DFT results

compound & space group & system & functional & remark & result \\
\hline
vacuum-separated Hf0.5Zr0.5O2 (101) slab containing 5 cation planes and constructed from the tetragonal structure (space group P42/nmc) & - & -1.5% equibiaxial strain, adsorbate-free, plane-by-plane Hf/Zr alternation, hkl relative to a 3.6 × 3.6 × 5.2 Å cell & r2SCAN+rVV10 & not checked against measurements & surface energy γ (mean of both faces, relative to the equally strained crystal) 1.4 J/m^2; E − E_bulk(monoclinic P21/c, unstrained) 485.7 meV per cation; relative energy of the identically strained bulk counterpart (unstrained monoclinic P21/c bulk taken as zero) 103.4 meV per cation; vacuum level (VL) offset of the +P face with respect to the −P face -0.06 eV \\
vacuum-separated ZrO2 (001) slab containing 8 cation planes and constructed from the non-centrosymmetric orthorhombic structure (space group Pca2_1) & - & Ps along c, 1 × (F⁻ adsorbed on the + face, F replacing O on the − face) per cell of area 27 Å² & PBEsol on r2SCAN+rVV10 geometries & not checked against measurements & surface energy γ (mean of both faces, relative to the crystal and free HF and H2O at 0 K) 1.0 J/m^2; relative energy (references: monoclinic P21/c bulk, free HF and free H2O, 0 K) 253.8 meV per cation; parent bulk phase energy with the monoclinic (P21/c) bulk set to zero 52.3 meV per cation; vacuum level (VL) offset of the +P face with respect to the −P face -0.90 eV \\
a free-standing (111) film of 4 cation layers cut from cubic P-43m HfO2 & - & bare, held to its symmetry & LDA on r2SCAN+rVV10 geometries & not checked against measurements; keeps its phase only while its symmetry is held & surface energy γ (mean of both faces) 1.4 J/m^2; energy with respect to the bulk monoclinic (P21/c) phase 619.5 meV per cation; absolute electrostatic potential energy difference between the vacuum regions on either side of the slab 0.05 eV \\
hexagonal Pd2Si & P-62m & (10-11) slab, outer planes as cut: Pd/Pd/Pd/Pd at depths of 0.0/0.5/0.8/1.1 Å & r2SCAN+rVV10//rev-vdW-DF2 & not checked against measurements & surface energy γ (at mid-range chemical potentials) 2.4 J/m^2 \\
a free-standing (110) film of 10 cation layers cut from anatase (I41/amd) TiO2 & - & bare & HSE06 on r2SCAN+rVV10 geometries & not checked against measurements & surface energy γ (mean of both faces) 1.2 J/m^2; absolute electrostatic potential energy difference between the vacuum regions on either side of the slab 0.00 eV \\
NbSi2 & P6422 & (10-11) surface, outer planes as cut: Si/NbSi/Nb/NbSi at depths of 0.0/0.5/1.1/1.7 Å & RPBE//rev-vdW-DF2 & not checked against measurements & surface energy γ (at mid-range chemical potentials) 1.9 J/m^2 \\
tetragonal Al3Ta & I4/mmm & (103) slab, outer planes as cut: Al/Al/Ta/Al at depths of 0.0/0.6/1.1/1.7 Å, axes: 3.8 × 3.8 × 8.6 Å & rev-vdW-DF2 & not checked against measurements & surface energy γ (at mid-range chemical potentials) 2.1 J/m^2; surface energy γ (Al-poor limit) 2.1 J/m^2; surface energy γ (Al-rich limit) 2.0 J/m^2 \\
free-standing θ-Al2O3(100) slab (C2/m) with 6 cation layers & - & Miller indices referred to a 11.8 × 2.9 × 5.6 Å cell, 2×1 surface cell, 2 HCl adsorbed per 33 Å² cell on each surface & LDA on r2SCAN+rVV10 geometries & not checked against measurements & surface energy γ (mean of both faces, relative to the crystal and free HCl at 0 K) 0.2 J/m^2; E − E(bulk R-3c corundum + free HCl) at 0 K 160.8 meV per cation; energy of the crystal that it was cut from relative to the bulk α (corundum, R-3c) phase 127.8 meV per cation; ΔE per adsorbed HCl with respect to the clean film (negative when adsorption is favored) -0.731 eV \\
cubic W & Im-3m & (5 5 -2) facet, vicinal to (110), no surface reconstruction & GGA-PBEsol & not checked against measurements & surface energy γ 3.9 J/m^2 \\